Calculated properties

Cu2SnS3 (Cc), at 3 GPa by HISS → theoretical direct band gap 1.473 eV
HfVTa4Nb4 (P-1) by GGA-PBEsol → average bond length from Hf to its 14 closest atoms 3.019 angstrom
Ge2Si (I41/amd), +2% biaxial strain in the (110) plane by MS2 → strain energy 8.083 meV/atom, average in-plane stress (tensile positive) 2.917 GPa
Ca2Ge4AsP3 (Pm), +6.75% shear strain between [010] and [001] by HSE06 hybrid DFT → theoretical bandgap 0.00 eV
MgCu2SiSe4 (Pmn21), -1.2% uniaxial strain along [010] by r²SCAN+D3(BJ)-ATM → strain energy 0.670 meV/atom, axial stress under uniaxial loading (tensile positive) -0.821 GPa
ZrNb2Pt (P42/mmc) by GGA-PBEsol → B_0 197 GPa
LaCuOTe (P4/nmm) by r²SCAN+D3(BJ)-ATM → average volume per atom 20.2 Å³ per atom
Al3BN2P2 (Cm) by r2SCAN meta-GGA → conduction-band effective mass 0.53 m_e
MgZnSSe (R3m), +1.5% biaxial strain in the (10-10) plane by GGA-PBEsol → static relative permittivity 8.7
AgGaSeTe (I212121) by PET-OMAD-S (machine-learned potential) → formation enthalpy -0.30 eV/atom
Ag2CdZrS4 (I-42m), -1% biaxial strain in the (100) plane by PET-MAD-S 1.6 (machine-learned potential) → lowest zone-centre optic mode frequency (negative when imaginary) 36.49 1/cm
Ga2Al4P3As3 (P3m1) by PET-OMAD-S (machine-learned potential) → lowest zone-centre optic mode frequency (negative when imaginary) 42.85 1/cm
ScBiO4 (C2/c) by GGA-PBEsol → directional harmonic mean hole mass ⟨1/m_h*⟩⁻¹ 2.493 m_e, shear modulus (VRH average) 52.66 GPa, polycrystalline Young's modulus (Hill) 139.3 GPa, ν (Hill average) 0.323, longitudinal sound speed in the polycrystalline material 5.200 km/s
HgBr2 (P3m1) by r²SCAN+rVV10 → unit cell dimension a 4.036 angstrom, lattice constant c 18.73 angstrom, crystallographic density D_x 6.798 g/cm3, mean nearest-neighbour (NN) spacing 2.822 angstrom [measured: HgBr2 (Cmc21): density = 6.06 g/cm³ (293 K)]
VTl2F4 (I4/mmm) by MACE-MPA-0 (machine-learned potential) (remark: doubtful: it relaxed to a cell whose proportions differ from the given one's by over 8%) → average volume per atom 18.5 Å³ per atom
AgIn2PS2 (I-4m2), on the lattice of AgIn2AsS2 by GW (G0W0@r²SCAN) → theoretical direct band gap 0.920 eV
LaPdSn (P-62m) by r2SCAN meta-GGA → unit cell dimension a 7.700 angstrom, lattice constant c 4.214 angstrom, crystallographic density D_x 8.380 g/cm3, mean nearest-neighbour (NN) spacing 2.962 angstrom, d_min(La–first shell) 3.132 angstrom, longest La–X distance (X = first-shell neighbor) 3.491 angstrom
Zn2SnGeO6 (R3) by r2SCAN meta-GGA → theoretical bandgap 2.58 eV
SrAu2InSn (Imm2) by OFR2 → formation enthalpy -0.50 eV/atom
Rb2MnCl5Br (I4mm) by HSE06 hybrid DFT → largest local spin magnetic moment μ_spin 3.364 μB
Al5P3As2 (C2) by r2SCAN meta-GGA → average volume per atom 21.4 Å³ per atom
AgAlSe2 (P-4m2), +2.4% biaxial strain in the (001) plane by DFT-LDA → strain energy 5.008 meV/atom, average in-plane stress (tensile positive) 1.365 GPa
Sc2HfS4 (Cmmm) by MACE-MPA-0 (machine-learned potential) → lowest zone-centre optic mode frequency (negative when imaginary) 80.80 1/cm
Li2YO6I (R-3), at 4 GPa by r2SCAN meta-GGA → average volume per atom 11.2 Å³ per atom